Q: What does HSE give for a near-interface Si dangling bond with three Si back-bonds at HfO<sub>2</sub>/Si(001) (0.7 Å into the Si from interface 2, the lower (001) face of Si against HfO2, total charge 0, reaction: Si• + NH3 → Si-NH2 + H) (remark: one path at one site in one model; the released atom ends up bonded, not free; more than one step, with one saddle converged; not checked against measurements)?
A: The forward barrier is 1.07 eV and the reverse barrier is 1.16 eV.

Task: estimate the r²SCAN+rVV10 result for an unsupported (111) nanosheet comprising 5 cationic layers of orthorhombic Pca21-Hf<sub>0.5</sub>Zr<sub>0.5</sub>O<sub>2</sub> (polar axis along c, alternating Hf and Zr planes, 1 NH<sub>2</sub>⁻ adsorbed on the positive surface and 1 H⁺ on the negative surface per 45 Å² cell) (remark: not checked against measurements).
Answer: surface energy (mean of both faces, relative to the crystal and free NH3 at 0 K) 1.31 J/m², energy relative to the bulk monoclinic (P21/c) phase and free NH3 at 0 K 408.5 meV per cation, energy of the crystal that it was cut from relative to the bulk monoclinic (P21/c) phase 38.7 meV per cation and energy change from the bare film (per pair of charges put on the faces, taking up NH3, negative if favorable) -2.022 eV

Task: estimate the transition-state theory on ωB97M(2)//PBE0-D3(BJ) result for the gas-phase reaction Zr(MeCp)2Me(OMe) + HF → Zr(MeCp)2MeF + MeOH (remark: not checked against measurements; the reactants first form a complex; the barrier from the reactants' complex may be much higher).
Answer: log10 of the rate per molecule in s⁻¹ under 100 Pa of the co-reactant (200 °C) 4.8, log10 of the rate per molecule in s⁻¹ under 100 Pa of the co-reactant (300 °C) 4.3 and log10 of the rate per molecule in s⁻¹ under 100 Pa of the co-reactant (400 °C) 4.0

Q: What does CCSD(T)//PBE0-D3(BJ) give for the gas-phase reaction TaFCl4 → TaCl4 + F?
A: The bond dissociation enthalpy at 298 K is 518.7 kJ/mol.

Task: estimate the RPBE//rev-vdW-DF2 result for CNH on the Si/Ti-terminated (0001) surface of Ti<sub>5</sub>Si<sub>3</sub> (remark: the same calculation in rev-vdW-DF2 missed its lab check; its magnetic state may differ from rev-vdW-DF2's; the program warned about an electronic state).
Answer: formation energy (against CH4(g), NH3(g) and H2(g)) 1.06 eV

Task: estimate the RPBE//rev-vdW-DF2 result for dissociation of adsorbed CHNH into HCN* and H* on Si-terminated NbSi<sub>2</sub>(10-12) (remark: not checked against measurements).
Answer: reaction energy (each species adsorbed separately) -0.16 eV

Task: estimate the B2GP-PLYP-D3(BJ)//ωB97X-D3(BJ) result for NbF<sub>2</sub>Cl<sub>3</sub> → NbF<sub>2</sub>Cl<sub>2</sub> + Cl (gas phase) (remark: not checked against measurements).
Answer: bond dissociation energy at 0 K 3.31 eV

Task: estimate the HSE result for the Pt<sub>Si</sub>–B<sub>Si</sub> center in c-silicon (charge 0, spin 1/2, about C3v symmetry, nucleus: Si with 4 Si at 2.35 to 2.37 Å, 6.14 Å from the atom with the most spin, mean of 3 alike) (remark: the isotropic part lacks core polarization).
Answer: isotropic ²⁹Si hyperfine coupling a -22.0 MHz and axial ²⁹Si hyperfine coupling b (A∥ = a + 2b) -4.64 MHz

Task: estimate the DD-PBE0 on HSE06 geometries result for Ru on Zn's site in wurtzite ZnO [P63mc] (charge +3, spin 1/2, about Cs symmetry, nucleus: O with 4 Zn at 1.93 to 1.99 Å, 3.95 Å from the atom with the most spin, mean of 2 alike).
Answer: isotropic ¹⁷O hyperfine coupling a -2.90 MHz, axial ¹⁷O hyperfine coupling b (A∥ = a + 2b) -1.29 MHz, quadrupole coupling eQVzz/h of ¹⁷O 0.40 MHz and net spin on the atom (in its Voronoi cell) 0.006 electrons

Q: What does PBE0-D3(BJ) give for gaseous SbBr3?
A: The Sb-Br distance (centre to ligand) is 2.493 Å, the intrinsic atomic orbital charge on the central Sb is 0.87 e and the Bader charge on the central Sb is 1.36 e.

Q: What does r²SCAN with a full core hole give for an O atom (neighbours Zn at 1.99 Å (which has 4 O), In at 2.08 Å (5 O), In at 2.08 Å (5 O); 2.75 Å from the defect) at an O vacancy (charge 0; the missing O was bonded to 1 In and 2 Ga; nearest metals Ga at 1.6 Å, Ga at 1.6 Å, In at 2.1 Å, Zn at 3.2 Å and In at 3.2 Å) in amorphous In-Ga-Zn-O (In:Ga:Zn = 2:1:1) (1 eV broadening, energies calibrated against the measured ZnO peak) (remark: not checked against measurements; a learned potential made the glass)?
A: The peak cross-section of the O K-edge absorption (1st of 3 peaks) is 0.70 Mb, the peak cross-section of the O K-edge absorption (2nd of 3 peaks) is 0.99 Mb and the peak cross-section of the O K-edge absorption (3rd of 3 peaks) is 0.82 Mb.

Task: estimate the LDA result for polar orthorhombic (Pca21) HfO2 with La on 3.12% of the cation sites, Al on 3.12% of the cation sites and compensating vacancies on 1.56% of the O sites (stress-free, one quasi-random Hf30LaAlO63 cell, uniform polarization reversal with the polar and spacer layers swapping roles) (remark: not checked against measurements).
Answer: energy of the reversed state relative to the start, with the dopants left in place 21.2 meV per formula unit and spontaneous polarization (half the charge switched along c) 51.0 μC/cm²